Simulation summary

Task: estimate the harmonic transition-state theory on rev-vdW-DF2 result for cleavage of SiH3CH3* into SiH2CH3* + H* on a δ-Ni2Si(100) slab (cell axes b < a < c) terminated by Ni and pre-covered by 13.4 Si per nm² (simulation cell of 1.05 nm² in the surface plane) (remark: this method missed its lab check on clean surfaces' barriers; the surface itself rearranges).
Answer: log₁₀ of the forward rate constant kf (s⁻¹) at 200 °C 6.0, log₁₀ of the forward rate constant kf (s⁻¹) at 300 °C 7.0, log₁₀ of the forward rate constant kf (s⁻¹) at 400 °C 7.7, log10 of the reverse rate coefficient in s⁻¹ per surface site at 300 °C, for unit coverages of the reacting species -3.2 and log10 of the reactive uptake coefficient per gas-surface collision at T = 300 °C -4.7

Q: What does DD-RSH-CAM give for interstitial Ru (Ru_i) in sellaite (MgF2) (remark: a lower state may be missing; a further charge may be stable; the carriers may be the host's own; a charge may not be stable; this method missed its lab check)?
A: The highest stable charge q is 5 e.

Q: What does binary-encounter-Bethe (BEB) theory on G0W0 levels//ωB97X-D3(BJ) give for gaseous GeF2(NH2)2 (name: diaminodifluorogermane) (remark: not checked against measurements)?
A: The total cross section for ionization by electron impact at 12 eV is 0.129 Å², the total cross section for ionization by electron impact at 15 eV is 0.692 Å², the total cross section for ionization by electron impact at 20 eV is 2.51 Å², the total cross section for ionization by electron impact at 30 eV is 5.75 Å², the total cross section for ionization by electron impact at 50 eV is 8.92 Å² and the total cross section for ionization by electron impact at 70 eV is 9.98 Å².

Task: estimate the HSE06 result for the Cl–C complex (Cl_O–C_O) in baddeleyite (ZrO2) (charge 0, spin 1/2, on the O site with 4 Zr at a mean 2.21 Å and the O site with 3 Zr at a mean 2.09 Å, about C1 symmetry, nucleus: C with 4 Zr at 2.20 to 2.31 Å and 1 Cl at 2.49 Å, part of the defect and with the most spin) (remark: this charge is never the stable one).
Answer: ¹³C Fermi contact term a 28.2 MHz, ¹³C anisotropic hyperfine parameter b (A∥ = a + 2b) 56.3 MHz, integrated spin magnetization in the atom's Voronoi volume 0.655 electrons, s-projected spin magnetization within the atom's PAW sphere 0.015 electrons and site-projected net spin of p character (PAW sphere) 0.325 electrons

Task: estimate the r2SCAN+rVV10 result for the ligand transfer F* + BI3 → I* + BFI2, which hands I to a top Zn atom (originally bonded to 4 F and 1 O) on fluorinated wurtzite ZnO(10-10), with 11.9 F per nm² (1.34 nm² cell) (remark: the product has a lower form; the surface is metastable, as it has a lower form).
Answer: zero-point correction to ΔEr, non-interacting reactants to non-interacting products 0.03 eV

Task: estimate the r2SCAN-D4/SMD//B3LYP-D4 with no outer waters result for the conversion of [Hg(C2H3N3)(H2O)5]²⁺ to [Hg(C2H3N3)2(H2O)3]²⁺ in water with uptake of one C2H3N3 and loss of 2 H2O (ligand, in any protonation state: 1,2,4-triazole) (remark: the same calculation in ωB97M-V/SMD missed its lab check; the method's mean absolute error on like measurements is 10.1 log units; a structure keeps a stray imaginary mode).
Answer: lg K for complex formation at 25 °C 5.7

Q: What does rev-vdW-DF2//r2SCAN+rVV10 give for the reaction Al* + 3 F* + 2 CO(g) → Al vacancy + AlF3(CO)2(g) at a top Al atom (originally bonded to 5 F) on AlF3 (amorphous) (lateral cell area of 1.39 nm²) (remark: not checked against measurements; one site of one small amorphous model)?
A: The total reaction energy per atom removed is 2.70 eV.

Q: What does r2SCAN+rVV10 on rescaled rev-vdW-DF2 geometries give for one gallium atom incorporated on the silicon sublattice of NiSi at 5.0 Å below the Ni/Si-terminated (010) face (lattice parameters b < a < c) (remark: the same calculation in rev-vdW-DF2 missed its lab check on pure metals)?
A: The E_subst for Ga replacing Si, with μ(Ga) = E(GaH3, gas) − (3/2)E(H2, gas) and μ(Si) = E(solid Si) per atom is -1.28 eV.